First-principles data

Compound & Space group & Case & Functional & Remark & Result \\
\hline
non-crystalline In–Ga–Zn oxide with [In]:[Ga]:[Zn] = 5:1:6 & - & O atom (bonded to 2 In and 2 Zn; 2.91 Å from the defect) at an O vacancy holding two H (charge 0; as two H on metals; the missing O was bonded to 3 In; nearest metals In at 2.0 Å, In at 2.4 Å, In at 2.5 Å, In at 2.6 Å and In at 3.1 Å) & r2SCAN & such values missed their lab check; a learned potential made the glass; includes a lasting rearrangement of the glass & quadrupole coupling C_Q of ¹⁷O 1.22 MHz; field-gradient asymmetry η 0.89 \\
TaBr$_{5}$ & No. 62 & - & r²SCAN+rVV10//rev-vdW-DF2 & not checked against measurements & energy of formation (from solid Ta and Br₂ gas) -1.31 eV/atom \\